Q: What does r2SCAN give for an In atom (bonded to 5 O; 2.60 Å from the defect) at an O vacancy holding two H (charge +2; as one H on metal and a hydroxyl; the missing O was bonded to 3 In and 1 Zn; nearest metals Zn at 1.9 Å, In at 2.1 Å, In at 2.2 Å, In at 2.4 Å and In at 3.6 Å) in amorphous InGaZnO_x (In/Ga/Zn molar ratio 4/1/1) (remark: not checked against measurements; a learned potential made the glass; without the cell's charged background, about 0.2 eV higher per unit of positive charge; with the core hole its sign may differ)?
A: The initial-state In 1s binding-energy shift (relative to its element's mean in the defect-free film) is 0.31 eV and the initial-state In 1s binding-energy shift (relative to the same atom without the defect) is 0.34 eV.

Task: estimate the r2SCAN on r2SCAN+rVV10 geometries result for a surface Ru atom (bonded to O and 9 Ru, and to 2 C of the adsorbate; 1.0 Å below the adsorbate-free surface's top heavy atom) beside intact adsorbed benzaldehyde on O-precovered Ru(0001) (0.25 ML, hcp sites, 2×2) (areal coverage of 0.99 per square nanometer) (remark: a bond of the surface opens).
Answer: Bader charge of Ru (ground state) 0.24 e and Bader charge of Ru (with the core hole, counting its charge) -0.07 e

Task: estimate the rev-vdW-DF2 result for a single Ru-for-Si substitution in the terminating Si plane of IrSi(011) (c > a > b cell setting) (remark: this method missed its lab check on pure metals).
Answer: substitution energy (Ru taken from solid Ru, Si returned to solid Si) 2.95 eV

Q: What does transition-state theory on r2SCAN+rVV10 give for the reaction Si-CH3 + HF → Si-F + CH4 of one molecule with one Si-CH3 bond in amorphous carbon-doped silicon oxide (SiCOH) with a methyl/Si molar ratio of unity (represented by Si₂₂C₂₂O₃₃H₆₆) (a single 1.85 Å bond, picked for its low TS energy, between the attacked Si (bound to 2 O, 2 C) and the leaving C (bound to 3 H, 1 Si, angles to the bond 111°, 111°, 113°)) (remark: not checked against measurements; the glass is a bond-switching model; no tunnelling or back reaction)?
A: The log10 of the prefactor in s⁻¹ (including the zero-point term, 25 °C) is 13.6, the log10 of the rate constant in s⁻¹ (once the molecule is beside the bond, 400 °C) is -0.4, the log10 of the rate per bond in s⁻¹ (in equilibrium with the gas at 1 bar, 400 °C) is -3.7, the log10 of the prefactor in s⁻¹ (including the zero-point term, 400 °C) is 12.7, the log10 of the rate constant in s⁻¹ (once the molecule is beside the bond, 900 °C) is 4.9 and the log10 of the rate per bond in s⁻¹ (in equilibrium with the gas at 1 bar, 900 °C) is 0.3.

Task: estimate the transition-state theory on r2SCAN+rVV10 result for the reaction Hf-O + CH3OH → Hf-OCH3 + H-O of one molecule with one Hf-O bond in HfO₂ with an amorphous structure (at a typical 2.2 Å bond making Hf–O–Hf angles of 103° and 144°, target Hf bonded to 8 O, leaving O to 3 Hf) (remark: not checked against measurements; a learned potential made the glass; other bonds change too; includes the molecule's move from another atom, where it may react more easily; the attacked bond doesn't fully break; no tunnelling or back reaction).
Answer: log10 of the prefactor in s⁻¹ (including the zero-point term, 25 °C) 14.7, log10 of the prefactor in s⁻¹ (including the zero-point term, 400 °C) 14.1 and log10 of the prefactor in s⁻¹ (including the zero-point term, 900 °C) 14.0

Q: What does transition-state theory on rev-vdW-DF2//r2SCAN+rVV10 give for Mo(CO)6 adsorbed on a full inhibitor layer of trimethylamine (bound by NMe3 → C3H8N* + ½ H2; 3.3 per nm²) on bare (110) face of molybdenum (in-plane cell area 1.54 nm²) (remark: not checked against measurements; it binds more strongly between the inhibitors; with estimated vibrations)?
A: The log10 of the rate constant of molecular desorption in s⁻¹ (150 °C) is 12.5.

Q: What does HSE06-D3(BJ)//r2SCAN+rVV10 give for the reaction Si3H8(g) → SiH(SiH3)2* + H* (dissociative adsorption) at neighbouring atoms of two dimers in one row (bare Ge and bare Ge) on clean Si(001) 2×1 (in-plane supercell area 2.36 nm²) (remark: r2SCAN+rVV10 missed its lab check on barriers; a state with two lone dangling bonds may have a lower, spin-polarized form)?
A: The activation barrier (from the adsorbed state) is 0.61 eV, the transition-state energy (relative to the separated reactants) is -0.36 eV, the reverse barrier is 1.76 eV and the overall barrier (largest rise from any state to a later one) is 0.61 eV.

Q: What does HSE06 (partly with r2SCAN force constants) + T-matrix and Boltzmann transport give for Er on the In site in zinc-blende InP in F-43m, #216 (1 × 10²⁰ neutral defects per cubic centimeter) (remark: the same calculation in r2SCAN missed its lab check)?
A: The lattice thermal conductivity at 300 K (with only the defect's mass change) is 43.3 W/(m K) and the lattice thermal conductivity at 300 K (with only the defect's force-constant change) is 32.3 W/(m K).

Task: estimate the HSE06 on r2SCAN geometries result for a Zn atom (bonded to 4 O at 1.99 to 2.04 Å) in indium zinc oxide (amorphous, 1 In per 2 Zn) (pristine, quenched model 1) (remark: such values missed their lab check; a learned potential made the glass).
Answer: quadrupole coupling C_Q of ⁶⁷Zn -17.8 MHz

Q: What does LC-ωPBE-D3(BJ)/SMD//B3LYP-D4 with no outer waters give for the aqueous equilibrium [Cr(H2O)6]³⁺ + NH2OH ⇌ [Cr(NH2OH)(H2O)5]³⁺ + H2O (ligand, in any protonation state: hydroxylamine) (remark: the same calculation in ωB97M-V/SMD missed its lab check; the method's mean absolute error on like measurements is 8.8 log units)?
A: The log10 of the binding constant at 25 °C is 7.7.

Task: estimate the r2SCAN+rVV10//rev-vdW-DF2 result for Co(CO) adsorbed on (100)-oriented CoSi with Co/Si termination after predeposition of 13.7 Si atoms/nm² (slab cell with a surface area of 1.17 nm²) (remark: the same calculation in rev-vdW-DF2 missed its lab check on clean surfaces; the slab's lower magnetic state isn't used).
Answer: formation energy (against Co(s), CH4(g), H2O(g) and H2(g)) 0.98 eV

Q: What does rev-vdW-DF2 give for Al(CH3CH(CH2)CH3)2(CH3) adsorbed on Al-terminated γ-TiAl(110) (remark: this method missed its lab check on binding energies)?
A: The harmonic free energy of adsorption at 10 Pa (200 °C) is 0.35 eV, the harmonic free energy of adsorption at 10 Pa (300 °C) is 0.67 eV and the harmonic free energy of adsorption at 10 Pa (400 °C) is 0.98 eV.

Q: What does B2GP-PLYP-D3(BJ)//ωB97X-D3(BJ) give for gaseous HfCp(OMe)2 (name: (cyclopentadienyl)dimethoxohafnium) (remark: not checked against measurements; more diffuse functions might bind the anion more; the ion is at best metastable)?
A: The adiabatic electron affinity is 0.11 eV and the anion vertical detachment energy is 0.16 eV.

Task: estimate the rev-vdW-DF2//r2SCAN+rVV10 result for the reaction O-H* + RuO4 → O-RuO3(OH)* at a full inhibitor layer of benzotriazole (bound by benzotriazole + OH* → C6H4N3* + H2O; 2.1 per nm²) on amorphous SiO₂ with 4.1 OH per 100 Å² of surface (in-plane cell area 1.45 nm²) (remark: not checked against measurements; one patch of a glass that a learned potential made; the slab has a lower form).
Answer: transition-state energy (relative to the separated reactants) 0.98 eV, activation barrier (from the adsorbed state) 1.49 eV, shift of the transition-state energy by the inhibitor (inhibited less uninhibited surface, each at its best site) 0.27 eV and reaction energy (from the separated reactants to the adsorbed products) 0.80 eV

Q: What does r2SCAN+rVV10 give for an unsupported (101) nanosheet comprising 8 cationic layers of t-Hf₀.₅Zr₀.₅O₂ (P42/nmc) (pristine surface, alternating planes of hafnium and zirconium, indexed using lattice parameters 3.6, 3.6 and 5.2 Å) (remark: not checked against measurements)?
A: The mean bond length in cation layer 1 (counted from the surface, mean of both faces) is 2.159 Å, the mean bond length in cation layer 2 (counted from the surface, mean of both faces) is 2.155 Å, the mean bond length in cation layer 3 (counted from the surface, mean of both faces) is 2.154 Å and the mean bond length in cation layer 4 (counted from the surface, mean of both faces) is 2.151 Å.

Q: What does r2SCAN give for slip by 1/2[11̄1] on the (110) plane in molybdenum disilicide (MoSi₂) in I4/mmm (interplanar spacing at the slip plane 2.33 Å, 3% tensile strain normal to the slip plane, work against the constant normal stress included)?
A: The slip vector length is 4.518 Å.

Q: What does r2SCAN give for a Ga atom (bonded to 4 O; 3.93 Å from the defect) at an O vacancy (charge 0; the missing O was bonded to 2 In and 1 Ga; nearest metals In at 1.9 Å, In at 1.9 Å, Ga at 3.0 Å, In at 3.1 Å and Ga at 3.5 Å) in glassy InGaZnO₄ (remark: such values missed their lab check; a learned potential made the glass)?
A: The quadrupole coupling C_Q of ⁷¹Ga is -9.7 MHz and the field-gradient asymmetry η is 0.87.

Task: estimate the ωB97X-D3(BJ) result for gaseous AlMe(OH)2 (name: dihydroxo(methyl)aluminium).
Answer: Al-C distance 1.940 Å, Al-O distance (center to ligand) 1.699 Å, smallest C-Al-O angle 120 degrees, largest C-Al-O angle 124 degrees and O-Al-O angle 117 degrees

Q: What does LDA give for polar orthorhombic (Pca21) HfO2 with N on 3.12% of the anion sites and F on 3.12% of the anion sites (zero stress, Hf₃₂O₆₀N₂F₂ supercell, single domain, axis 1 ∥ long axis, axis 3 ∥ P (fluorite reference)) (remark: not checked against measurements)?
A: The piezoelectric constant d33 is -1.7 pm/V, the piezoelectric constant d31 is -1.5 pm/V, the piezoelectric constant d32 is -1.8 pm/V, the piezoelectric constant d15 is -1.6 pm/V, the piezoelectric constant d24 is 7.0 pm/V and the piezoelectric constant d33,f of a clamped film (along c) is -2.83 pm/V.

Q: What does optB88-vdW//rev-vdW-DF2 give for the reaction SiH3SiH2SiH2* → SiH3SiH2* + SiH2* on Si/Ti-terminated C54-TiSi2(131) (axes a < b < c) (remark: the same calculation in rev-vdW-DF2 missed its lab check; a bond is so stretched that an adsorbate may be little more than its pieces; the barrier may be too low, as DFT didn't follow the whole path)?
A: The activation barrier from the adsorbed reactant is 0.59 eV.

Task: estimate the r2SCAN result for a P interstitial (Pᵢ) in gallium phosphide (GaP) (net charge -1 e).
Answer: Bader charge of Ga (mean over 2 atoms 4.4 Å from the defect's centre) 0.81 e, Bader charge of Ga (mean over 2 atoms 4.5 Å from the defect's centre) 0.80 e and Bader charge of Ga (mean over 2 atoms 5.9 Å from the defect's centre) 0.78 e

Task: estimate the RPBE result for the coincidence interface of W(001) with TiN(001) (8:9 lattice match, 45° rotation, strains of -0.2% and -0.2% in TiN) (remark: not checked against measurements; an idealized interface; a lower structure may exist).
Answer: work of cleaving inside the W, leaving its interfacial layer attached 4.85 J/m²

Task: estimate the ωB97M-V//ωB97X-D3(BJ) result for gaseous WBr2 (name: tungsten dibromide).
Answer: change in the cation's energy on relaxing from the neutral's geometry -0.23 eV

Task: estimate the PBEsol result for the band of the O-H stretch of OH bonded to two Al (the highest in wavenumber of 3 such; one mode per cell) on Al₂O₃ (amorphous, surface OH: 7.2 nm⁻²) (1.1 nm² per periodic cell) (remark: one small patch, and a learned potential made the glass).
Answer: mean length of the stretching bonds 0.967 Å

Q: What does r2SCAN+rVV10 give for anatase TiO₂:Sc,Ta (1 Sc and 1 Ta at Ti sites, 16-formula-unit cell) (most stable of the configurations tested, unstressed) (remark: this method missed its lab check; these methods wrongly put other TiO2 phases below rutile)?
A: The energy relative to the rutile phase is 4.0 meV per formula unit.

Q: What does one-shot HSE06 on r2SCAN+rVV10 orbitals and geometries give for a free-standing (110) film of 4 cation layers cut from rutile (P42/mnm) SnO2 (bare) (remark: not checked against measurements)?
A: The surface energy (mean of both faces) is 1.22 J/m² and the energy relative to the bulk rutile (P42/mnm) phase is 407.6 meV per cation.

Task: estimate the r2SCAN+rVV10 on rescaled rev-vdW-DF2 geometries result for W in place of one Rh atom 1.2 Å below the Rh(110) surface (remark: the same calculation in rev-vdW-DF2 missed its lab check on pure metals).
Answer: substitution energy (W taken from solid W, Rh returned to solid Rh) -1.32 eV and segregation energy (from the like site 5.2 Å deep, negative if this site is favored) -0.23 eV

Q: What does ωB97M-V/C-PCM//B3LYP-D4 give for neutral Si–O bond hydrolysis in SiF₃–OSi(OH)₃ (SiO₂ cluster model) in water (associative reaction in pure water with 3 more waters included explicitly) (remark: this method missed its lab check; the change with temperature is unreliable)?
A: The log10 of the Eyring rate per bond in s⁻¹ (80 °C, in pure water) is 5.6 and the log10 of the Eyring rate per bond in s⁻¹ (160 °C, in pure water) is 5.1.

Task: estimate the PBEsol on r2SCAN geometries result for slip on (110) with slip vector [001] in nickel monoaluminide (NiAl) in Pm3̄m (remark: not checked against measurements).
Answer: unstable stacking fault energy (relaxed only along the normal) 1314 mJ/m²

Task: estimate the r2SCAN+rVV10 result for Ga adatom on free-standing 1H-MoS₂ monolayer with a Mo monovacancy (remark: not checked against measurements; the atom falls into the opening, which then holds it; leaving the opening costs more).
Answer: barrier to pass through the sheet from where it lands 0.00 eV

Q: What does HSE06 give for interstitial Co in YAl3N4 in Cm (an ordered alloy) (remark: a lower state may be missing; less sure for a partly filled d or f shell; the host's gap may be too narrow; this method missed its lab check)?
A: The transition level above valence band (+3/+2) is 0.77 eV, the transition level below conduction band (+3/+2) is 2.97 eV, the transition level above valence band (+2/+1) is 1.18 eV, the transition level below conduction band (+2/+1) is 2.56 eV, the transition level above valence band (+1/0) is 2.79 eV and the transition level below conduction band (+1/0) is 0.95 eV.

Task: estimate the B2GP-PLYP-D3(BJ)//ωB97X-D3(BJ) result for the electron-induced heterolytic cleavage IrI(CO) → Ir(CO)⁺ + I⁻ in the gas phase (remark: not checked against measurements; a ground state's spin is unsure).
Answer: thermochemical threshold energy at 0 K 8.07 eV